Crystal & Functional & Result \\
\hline
cubic CdTe(110) on a tetragonal Cu₂ZnGeS₄(110) substrate & r²SCAN+rVV10 & work of separation per unit area 0.430 J m-2; minimum interfacial distance 2.49 Å; dipole-induced potential shift at the interface -0.296 eV \\
Ta(110) on Sr-ended SrZrO3(101) (orthorhombic perovskite structure) & r²SCAN+rVV10 with HSE06 band edges & Schottky barrier Φ$_n$ 0.634 eV \\